When a neutral Rh vacancy (V_{Rh}) (14-fold site) in La₃Rh₉B₂Ge in P-3m1 (30-atom cell, from the pure elements) is calculated with DFT-r2SCAN, the formation energy is 1.0 eV.
When a neutral Ag vacancy (next to 4 Ag, 8 Ba and 2 Pd) in Ba6PdAg5 in C2/m (36-atom cell, from the pure elements) is calculated with WC (remark: doubtful: it includes the strain energy of another functional's geometry), the formation energy is 0.8 eV.
We ran DFT (LDA) on a neutral H interstitial in Ti3Zn2N in P4132 (24-atom cell, from the pure elements) (remark: doubtful: it includes the strain energy of another functional's geometry) and found that its formation energy is -0.6 eV.
When a neutral Zn vacancy (V_{Zn}) (site 3 of 3) in Ba₂Zn₄Ga₃Si in P-4m2 (30-atom cell, from the pure elements) is calculated with BEEF-vdW (remark: doubtful: it includes the strain energy of another functional's geometry), the formation energy is 0.8 eV.
When a neutral Ru antisite on the Ti site (Ru_{Ti}) (site 1 of 3) in Ti₅TaRu₆ in Immm (24-atom cell, from the pure elements) is calculated with PET-OMAD-S (machine-learned potential), the formation energy is 2.3 eV.
When a neutral O interstitial (Oᵢ) in CaMgIn in I4/mmm (30-atom cell, from the pure elements) is calculated with MACE-MPA-0 (machine-learned potential), the formation energy is -4.6 eV.
We ran DFT-HSE06 on a neutral Te vacancy (V_{Te}) (site 1 of 2) in Sc₄GaTe₂Se in P2/m (32-atom cell, from the pure elements) (remark: doubtful: it includes the strain energy of another functional's geometry) and found that its formation energy is 3.8 eV.
We ran DFT-PBEsol on a neutral As vacancy (V_{As}) in Cs₂AgAs in Cmcm (32-atom cell, from the pure elements) (remark: doubtful) and found that its formation energy is 2.7 eV.
We ran r2SCAN+D3(BJ) on a neutral S antisite on the Ga site (S_{Ga}) (site 7 of 8) in Ga₈TeSe₅S₂ in P3m1 (48-atom cell, from the pure elements) and found that its formation energy is 2.6 eV.
When a neutral Cu antisite on the Ag site (Cu_{Ag}) in Ag₂CuVTe₄ in P-42m (32-atom cell, from the pure elements) is calculated with DFT-HSE06 (remark: doubtful: it includes the strain energy of another functional's geometry), the formation energy is -0.3 eV.
We ran DFT-HSE06 on a neutral Sb antisite on the Sr site (Sb_{Sr}) in Sr₄Sb₃ in I-43d (28-atom cell, Sr-rich) (remark: doubtful: it includes the strain energy of another functional's geometry) and found that its formation energy is 4.3 eV.
We ran r2SCAN+rVV10 on a neutral Si vacancy (site 6 of 7) in GeSi13 in Imm2 (70-atom cell, Ge-rich) and found that its formation energy is 3.6 eV.
When a neutral As vacancy (V_{As}) (site 2 of 4) in HfZr₂Pd₄As₄ in P1 (33-atom cell, from the pure elements) is calculated with DFT-r2SCAN, the formation energy is 3.3 eV.
We ran DFT-PBEsol on the neutral C self-interstitial (Cᵢ) in Nb₅WC₃ in P3m1 (36-atom cell, from the pure elements) and found that its formation energy is -1.2 eV.
We ran DFT-PBEsol on a neutral Cu vacancy (V_{Cu}) in Co₂NiCu in P3m1 (36-atom cell, from the pure elements) and found that its formation energy is 1.4 eV.
When a neutral B vacancy (V_{B}) in Na₃BS₃ in C2/c (28-atom cell, from the pure elements) is calculated with SevenNet-l3i5 (machine-learned potential), the formation energy is 2.2 eV.